DFT results

Formula, Symmetry, System, Method, Remark, Result
cubic GaSb, -, "H-Ga pair (H(i)–Ga(Sb)), charge -1, atom: Sb with 4 Ga at 2.64 to 2.68 Å, 4.0 Å from the defect", r²SCAN, -, Bader charge of Sb (ground state) -0.33 e; change in the Bader charge of Sb (from the perfect crystal) -0.02 e
IrO2, P42/mnm, Sb diffusing interstitially, r²SCAN, a structure wasn't relaxed in its final electronic state, Bader charge of Sb (in the lowest state) 3.05 e; magnetic moment of Sb (in the lowest state) 0 μB; relaxation volume (in the lowest state) 15.1 Å³; shortest Sb-O distance (in the lowest state) 1.97 Å